Calculated properties

We ran PBEsol on Ca$_{2}$VAsO$_{7}$ (Cm) (uniaxially strained by +1% along [100]) (remark: without LO-TO splitting) and found that its top optical phonon is 910 cm⁻¹.